First-principles data

Calculations on the BaZn (110) surface (Pm-3m, cubic) (5.6 Å film) with vdW-DF-cx yield a workfunction of 0.82 eV.